compound	space group	case	theory	largest atomic spin magnetic moment [μ_B]
monoclinic CaMoSiO5	C2/c	neutral v_Ca, 32-site supercell	DFT (r2SCAN)	0.800
monoclinic NiVO4	C2/c	(110) surface, 13.6 Å slab	hybrid DFT (HSE06)	1.668